[TASK on r2SCAN geometries] Ga-site-doped GaP (F-43m) with 3.9×10²⁰ Zn atoms per cm³ (1.56% of that sublattice), neutral dopants arranged periodically, fixed undoped r2SCAN cell, without spin-orbit interaction (remark: not checked against measurements): rms hole–defect scattering matrix element of the dopant multiplied by supercell volume Ω, for q = 0.50 Å⁻¹ at 0.20 eV from the valence band maximum = 39 eV Å³
[r²SCAN] InAlP2 (space group P-4m2) with 12.5% of the Al atoms replaced by Be (1.4×10²¹ cm⁻³), chemically ordered alloy, periodic neutral impurities, r2SCAN lattice of the undoped host, spin-orbit coupling neglected (remark: not checked against measurements): rms hole–defect scattering matrix element of the dopant multiplied by supercell volume Ω, for q = 0.78 Å⁻¹ at 0.21 eV from the valence band maximum = 31 eV Å³
[HSE06 on r2SCAN geometries] Mg-doped 4H-SiC (P6₃mc, 1.56% of C sites substituted, 7.6×10²⁰ cm⁻³), periodic dopant array (neutral), hexagonal site, first shell 4 Si, lattice not relaxed for doping (undoped r2SCAN), Cs point group at the site, without SOC (remark: not checked against measurements; another form is close in energy, and other methods may prefer it): rms hole–defect scattering matrix element of the dopant multiplied by supercell volume Ω, for q = 0.59 Å⁻¹ at 0.14 eV from the valence band maximum = 98 eV Å³
[r²SCAN] ZnSe (F-43m) with Na on 6.25% of the Zn sites (1.4×10²¹ cm⁻³), periodic array of neutral dopants, at the undoped r2SCAN lattice, no spin-orbit coupling (remark: not checked against measurements): rms hole–defect scattering matrix element of the dopant multiplied by supercell volume Ω, for q = 0.78 Å⁻¹ at 0.21 eV from the valence band maximum = 52 eV Å³
[HSE06 on r2SCAN geometries] Al-site-doped AlSb (F-43m) with 5.4×10²⁰ Cd atoms per cm³ (3.12% of that sublattice), neutral dopant repeated periodically, cell clamped at the dopant-free r2SCAN+rVV10 lattice, SO coupling ignored (remark: not checked against measurements): rms hole–defect scattering matrix element of the dopant multiplied by supercell volume Ω, for q = 0.51 Å⁻¹ at 0.21 eV from the valence band maximum = 99 eV Å³
[r²SCAN] Cd-doped InAlP2 (P-4m2, 6.25% of Al sites substituted, 6.8×10²⁰ cm⁻³), chemically ordered alloy, periodic neutral impurities, r2SCAN lattice of the undoped host, spin-orbit coupling neglected (remark: not checked against measurements): rms hole–defect scattering matrix element of the dopant multiplied by supercell volume Ω, for q = 0.55 Å⁻¹ at 0.19 eV from the valence band maximum = 67 eV Å³
[LAK on r2SCAN geometries] F-43m ZnTe with [Cu_Zn] = 1.1×10²¹ cm⁻³ (6.25% of Zn sites), neutral dopant repeated periodically, cell clamped at the dopant-free r2SCAN+rVV10 lattice, SO coupling ignored (remark: not checked against measurements): rms hole–defect scattering matrix element of the dopant multiplied by supercell volume Ω, for q = 0.73 Å⁻¹ at 0.23 eV from the valence band maximum = 130 eV Å³